DFT results

According to HISS, two H at a single O vacancy site in amorphous In Zn oxide with In and Zn in the atomic ratio 1:2 (remark: a learned potential made the glass; not checked against measurements; a larger cell would probably lower r2SCAN's barrier at some sites) has a site-to-site SD of min. single-hop barrier (2 metal-bound H → H2, charge 0) of 0.30 eV and a s.d. among sites of the barrier for the easiest single hop taking two metal-bound hydrogen atoms to one metal-bound hydrogen atom and an OH group (defect charge 0) of 0.38 eV.

At the PBEsol on r2SCAN+rVV10 geometries level, a polar tetragonal (P4mm) PbTiO3(001) slab between the (001) faces of two short-circuited palladium electrodes (16 cation planes thick, ending in TiO2 below and PbO above, fcc Pd strained to fit the film, abrupt single-domain model) (remark: not checked against measurements; carriers spilled into the film in r2SCAN+rVV10, so barriers and fields reflect a pinned band edge, not the interface; such voltages were far off in lab checks, mostly with the wrong sign) shows a built-in potential difference at zero D field (electron SBH, top minus bottom) of 0.69 V.

At the RPBE//r2SCAN+rVV10 level, the structure obtained from a monolayer of MoS2 by exchanging 11.5 S/nm² for 2 O apiece (1.40 nm² slab cell) (remark: a rebuilt layer, which a real surface needn't reach) shows a surface-modification-induced change in vacuum level relative to the electrostatic potential at the slab center of 0.52 eV.

At the r2SCAN+rVV10 level, SiH3(NMe2) adsorbed on bare anatase TiO2(101) (undissociated, 0.86 molecules/nm²) shows a total Bader charge summed over the adsorbate atoms, net of nuclear charge of 0.12 e and a shift in the local vacuum level above the surface upon adsorption of -0.69 eV.

At the r2SCAN ΔSCF on r2SCAN+rVV10 geometries level, an O atom (in a molecule with no bond to the surface; bonded to C; accepting 2 H bonds from O) of intact adsorbed benzaldehyde on hydroxylated α-cristobalite SiO2(101) (single silanols, 4.9 OH/nm²) (adsorbate coverage of 0.61 per nm²) (remark: its lab check passed, but had no case like this) shows an O 1s BE (vs. E_vac of the adsorbate-free surface, one-point calibration to experiment) of 537.96 eV, an O 1s core-level shift with respect to the substrate line of -0.01 eV, an initial-state contribution to the O 1s core-level shift relative to the substrate peak of 0.57 eV and a final-state relaxation term in BE(O 1s) − BE(substrate O 1s) of -0.58 eV.

At the PBEsol ΔSCF on HSE06 geometries level, a Si atom (bonded to 2 O at 1.63 to 1.64 Å and 2 Si at 2.34 to 2.37 Å; 0.5 Å into the Si from the Si/SiO2 interface at the channel's lower face) in a stack of HfO2/SiO2 on Si(001) (model 2) (remark: atoms' shifts narrowly missed their lab check; one small model of the interface; the frozen core made Si's shifts 12% too large in test molecules) shows an E_B − ⟨E_B⟩ for Si 2p (average taken inside the Si layer) of 1.57 eV, a Si 2p binding-energy shift in the initial-state approximation, referenced to the mean line inside the silicon of 0.88 eV and a final-state contribution to the Si 2p core-level shift relative to the mean line inside the silicon of 0.69 eV.

At the ωB97X-D3(BJ) level, an intermediate in the gas-phase ligand-exchange reaction TaCl5 + AlH(CH3)2 → TaHCl4 + Al(CH3)2Cl (spin singlet, original and newly formed bonds coexisting) shows an entropy minus the summed entropies of the isolated reactants, all at 1 bar and 298 K of -169.4 J/(mol K), an additional inter-reactant Ta–Al bond distance of 3.11 Å, a Mayer bond order of the extra tantalum–aluminum bond connecting the two reactant fragments of 0.16 and a sum of Hirshfeld charges on the atoms of the first reactant of 0.03 e.

At the HISS level, a substitutional fluorine impurity (F_O) in low-density (5.24 g cm⁻³) amorphous InGaZnO4 (Fermi level at the conduction-band minimum, relative to ½F2 and ½O2) (remark: a learned potential made the glass; not checked against measurements; some of its traps are shallow in r2SCAN, and may ionise in a larger cell) shows a σ of the defect formation energy E^f over all sampled sites for q = -1 of 0.40 eV.

According to HSE06 on r2SCAN+rVV10 geometries, polar orthorhombic (Pca21) Hf0.5Zr0.5O2 with Ge on 6.25% of the cation sites (no applied stress, one quasirandom Hf15Zr15Ge2O64 supercell, single-domain homogeneous reversal, Pbcm-mediated, O crossing from one side of the cation planes to the other) has a computed E_g (at the transition state) of 5.2 eV.

At the ωB97M-V/C-PCM//B3LYP-D4 level, the aqueous cleavage of the Ta-O bond of TaO(OH)2-OTaO(OH)2 (a cluster model of Ta2O5) by HBr (3 further explicit waters, etchant at 1 mol/L, its parts already together, a path on which the metal first binds the new group) (remark: this method missed its lab check; the metal has fewer neighbors than in many solids, so may react far more easily than its film; the metal may hold too few waters; ωB97M-V's barriers on metals are below measured ones; forms with a further bridge, which can be much lower, were left out) shows an activation free energy at 25 °C (largest rise from the reactants or any earlier minimum, on or off the pathway) of 81.7 kJ mol⁻¹ and a log₁₀(k_TST/s⁻¹) per bond (25 °C, [preassociated etchant] = 1 M) of -1.5.

According to B2GP-PLYP-D3(BJ)//ωB97X-D3(BJ), gaseous BMe(AsH3) (name: (arsine)(methyl)boron) (remark: not checked against measurements; a ground state's spin is unsure; spin-contaminated; the ion is at best metastable) has an adiabatic electron affinity E_ea of 0.10 eV.

According to PBE0-D3(BJ)/SMD//B3LYP-D4 with no outer waters and a literature proton hydration energy, the reaction [Co(C3H4N2)(H2O)5]³⁺ ⇌ [Co(C3H3N2)(H2O)5]²⁺ + H⁺ in aqueous solution (ligand, in any protonation state: imidazole) (remark: the same calculation in ωB97M-V/SMD missed its lab check; the method's mean absolute error on like measurements is 4.1 log units; a ligand is largely a radical, so the oxidation state is only formal; a species may have a lower form) has a pK_a at 25 °C of -5.1.